Computed values

Q: What does HSE06 give for V_O with added H near the a-HfO₂/a-In₃GaZn₂O₈ interface (5.1 Å from interface 1 on the amorphous HfO₂ side) (remark: one site in one model; the defect moves or rebonds away from this site; a lower structure may be missing; the passivant doesn't stay bonded at the defect; not checked against measurements)?
A: The hydrogen binding energy with respect to interstitial H 5.6 Å into amorphous HfO₂ (positive = bound), Fermi level at the valence-band maximum of amorphous In₃GaZn₂O₈ is 0.13 eV, the Eb (positive if bound) vs. interstitial H 5.6 Å into amorphous HfO₂, EF at mid-gap of amorphous In₃GaZn₂O₈ is 0.13 eV and the Eb (positive if bound) vs. interstitial H 5.6 Å into amorphous HfO₂, EF at the conduction band minimum of amorphous In₃GaZn₂O₈ is 0.13 eV.